| formula | space group | case | functional | remark | result | lab value |
|---|---|---|---|---|---|---|
| Nb<sub>2</sub>V<sub>3</sub>Mo<sub>2</sub>(10-11) surface | R-3m | film thickness 3.7 Å | r2SCAN | - | mean distance to the nearest neighbour 2.402 Å; distance between the film's outermost nuclei 2.644 Å; shortest distance between two atoms 2.354 Å | - |
| WO3 | P-421m | Re substituting for W, 1 in 8 | HISS | - | calculated widest gap near the Fermi level 2.277 eV; calculated gap between filled and empty levels 0.000 eV | undoped WO3 (phase not stated): band gap = 2.8 eV (indirect, approximate) |
| InGaAlP<sub>3</sub> | Pm | neutral In<sub>P</sub> (next to 1 Al, 1 Ga and 2 In), periodic cell with 24 atoms | r2SCAN | - | mean outward shift of the defect site's first shell of neighbours 0.178 Å; largest shift of a host atom 0.327 Å | - |
| Ca<sub>2</sub>YAu<sub>2</sub>AgIn<sub>3</sub>(010) surface | Amm2 | film thickness 13.5 Å | r²SCAN+SOC | doubtful: it includes the strain energy of another functional's geometry | surface energy 1.02 J/m² | - |